{"compound": "elementary step Hf(HBr)NBr2* → HfNBr2* + HBr* on HfN(100) with mixed Hf/N termination", "method": "rev-vdW-DF2", "remark": "freeing the products takes more than this barrier; a reactant or product has no intact minimum", "Hf-Br bond length in the transition state (breaking bond) [Å]": 3.91, "abs(ν_imag) at the TS, rigid slab [cm⁻¹]": 28, "Bader charge on the adsorbate in the transition state (net) [e]": -0.94, "zero-point energy contribution to the forward activation barrier [eV]": 0.01}